Simulation summary

With r2SCAN, we obtain for Sr3Ca3PbS8 (R-3m) (remark: doubtful) a mean electronic relative permittivity of 5.169 and a long-wavelength refractive index (mean over directions) of 2.273. Calculations on TlInSeCl₆ (I4̄) (-0.8% strain applied along the [001] axis) with r2SCAN yield a mean electronic relative permittivity of 4.522 and a long-wavelength refractive index (mean over directions) of 2.127. With PBEsol, we obtain for Na₂AgCl₃ (I4/mmm) a mean electronic relative permittivity of 3.415, a long-wavelength refractive index (mean over directions) of 1.848 and a birefringence (extraordinary less ordinary index) of -0.062. Calculations on Tl₂BaSn₂Te₄ (C2/m) with PBEsol (remark: doubtful) yield a mean electronic relative permittivity of 17.89 and a long-wavelength refractive index (mean over directions) of 4.229. With PBEsol, we obtain for Sc₂InAlGa₂N₆ (Pm) a mean electronic relative permittivity of 8.842 and a long-wavelength refractive index (mean over directions) of 2.974. With SG4, we obtain for Bi2S2BrI (Pmm2) a mean electronic relative permittivity of 8.903 and a long-wavelength refractive index (mean over directions) of 2.984. Calculations on Li₂CdPbBr₆ (R3) with LDA yield a mean electronic relative permittivity of 4.520, a long-wavelength refractive index (mean over directions) of 2.126 and a birefringence (extraordinary less ordinary index) of -0.011. Calculations on CsBeBr2Cl (Cmc21) with r2SCAN yield a mean electronic relative permittivity of 2.672 and a long-wavelength refractive index (mean over directions) of 1.635. With EV93, we obtain for SrCa2Sb2 (P-3m1) a mean electronic relative permittivity of 7.558 and a long-wavelength refractive index (mean over directions) of 2.749. Calculations on Tl₃VSe₄ (I4̄3m) with r2SCAN yield a mean electronic relative permittivity of 8.126, a long-wavelength refractive index (mean over directions) of 2.851 and a birefringence (extraordinary less ordinary index) of 0.000. With r2SCAN+D3(BJ)-ATM, we obtain for Ba₂YO₃F (P4/nmm) a mean electronic relative permittivity of 3.466, a long-wavelength refractive index (mean over directions) of 1.862 and a birefringence (extraordinary less ordinary index) of -0.023. Calculations on Ba₂In₂O₅ (Ima2) ((001) biaxial strain, ε∥ = +2%, ε⊥ = 0) with r2SCAN (remark: doubtful) yield a mean electronic relative permittivity of 4.202 and a long-wavelength refractive index (mean over directions) of 2.050. With SOGGA, we obtain for Ba2Zn2O2SeTe (P3m1) (remark: doubtful) a mean electronic relative permittivity of 6.065 and a long-wavelength refractive index (mean over directions) of 2.463. With PBEsol, we obtain for Mg2CdZnSe4 (P3m1) (remark: doubtful) a mean electronic relative permittivity of 5.999, a mean lattice thermal conductivity at 300 K of 5.472 W/(m K), a lattice thermal conductivity across the c axis at 300 K of 6.361 W/(m K), a lattice thermal conductivity along the c axis at 300 K of 3.693 W/(m K), a mean lattice thermal conductivity at 300 K with a single isotope of each element of 5.671 W/(m K) and a long-wavelength refractive index (mean over directions) of 2.449. Calculations on Sr3Be3Sb2AsH3 (R3) with PBEsol yield a mean electronic relative permittivity of 9.649 and a long-wavelength refractive index (mean over directions) of 3.106. With PBEsol, we obtain for ordered PbSe₀.₂Te₀.₈ (R3m) (remark: doubtful) a mean electronic relative permittivity of 9.096 and a long-wavelength refractive index (mean over directions) of 3.016. With PBEsol, we obtain for CsRbGeBr₄ (I4mm) ((110) plane strained biaxially by -2%) (remark: doubtful) a mean electronic relative permittivity of 5.473 and a long-wavelength refractive index (mean over directions) of 2.339. Calculations on Ba₂As₂O₇ (Imma) with EV93 (remark: doubtful) yield a mean electronic relative permittivity of 4.810 and a long-wavelength refractive index (mean over directions) of 2.193. With PBEsol, we obtain for Lu₃ScN₂O₃ (Cm) a mean electronic relative permittivity of 5.666 and a long-wavelength refractive index (mean over directions) of 2.380. With r2SCAN, we obtain for PoAlGaS4 (I-4) a mean electronic relative permittivity of 6.216, a long-wavelength refractive index (mean over directions) of 2.493 and a birefringence (extraordinary less ordinary index) of -0.409. With r2SCAN, we obtain for Zn3BiI3 (Pm) (remark: doubtful) a mean electronic relative permittivity of 6.486 and a long-wavelength refractive index (mean over directions) of 2.547. With r2SCAN, we obtain for ZnMoO₄ (P2₁/c) ((001) plane strained biaxially by -0.5%) (remark: doubtful: the cell may not be fully relaxed) a mean electronic relative permittivity of 2.315. With EV93, we obtain for Sc₂S₃ (R3̄c) ((112̄0) plane strained biaxially by +1.6%) a mean electronic relative permittivity of 7.582 and a long-wavelength refractive index (mean over directions) of 2.754. With PBEsol, we obtain for BeZn₃Te₄ (I4̄2m) a mean electronic relative permittivity of 8.630, a long-wavelength refractive index (mean over directions) of 2.938 and a birefringence (extraordinary less ordinary index) of -0.014. Calculations on LaYO₃ (R3̄) with r2SCAN yield a mean electronic relative permittivity of 4.057, a long-wavelength refractive index (mean over directions) of 2.014 and a birefringence (extraordinary less ordinary index) of -0.045. Calculations on HfGe₅N₈ (I4̄) with PBEsol yield a mean electronic relative permittivity of 6.259 and a long-wavelength refractive index (mean over directions) of 2.502. Calculations on LiHg₂BSe₄ (I4̄) ((001) plane strained biaxially by -3%) with PBEsol (remark: doubtful) yield a mean electronic relative permittivity of 9.451 and a long-wavelength refractive index (mean over directions) of 3.074. With PBEsol, we obtain for Ba4SbCl5 (Immm) (on the lattice of Ba4AsCl5) (remark: doubtful) a mean electronic relative permittivity of 4.421 and a long-wavelength refractive index (mean over directions) of 2.103. With EV93, we obtain for Li2InAlSe2S2 (C2) a mean electronic relative permittivity of 4.605 and a long-wavelength refractive index (mean over directions) of 2.146. Calculations on ordered Ba₂GeSe₀.₅S₃.₅ (P1) with r2SCAN yield a mean electronic relative permittivity of 4.686 and a long-wavelength refractive index (mean over directions) of 2.165. Calculations on Na₂HOCl (P2₁/m) with r2SCAN yield a mean electronic relative permittivity of 2.344 and a long-wavelength refractive index (mean over directions) of 1.531. Calculations on Mg₂Zn₅STe₆ (R3m) with PBEsol (remark: doubtful) yield a mean electronic relative permittivity of 7.779, a mean lattice thermal conductivity at 300 K of 2.932 W/(m K), a lattice thermal conductivity across the c axis at 300 K of 3.112 W/(m K), a lattice thermal conductivity along the c axis at 300 K of 2.571 W/(m K), a mean lattice thermal conductivity at 300 K with a single isotope of each element of 2.982 W/(m K) and a long-wavelength refractive index (mean over directions) of 2.789.